Computed values

Task: estimate the r²SCAN result for lead metaborate [Pbcn, #60].
Answer: E_form -2.24 eV atom⁻¹
When PbB2O4 (phase not stated) is measured, the formation enthalpy is -1550 kJ/mol.

Q: What does r²SCAN give for TiSn4Ge3O12 [P-1]?
A: The E_form is -1.88 eV atom⁻¹.

Q: What does r²SCAN give for Y7LaO12 [C2/c, #15]?
A: The E_form is -3.83 eV atom⁻¹.

Task: estimate the r²SCAN result for Be15Al4O21 [Cm].
Answer: E_form -3.01 eV atom⁻¹